Computed values

Q: What does r2SCAN give for LaMnNi2 (Pmmn, No. 59)?
A: The formation energy is -0.27 eV/atom.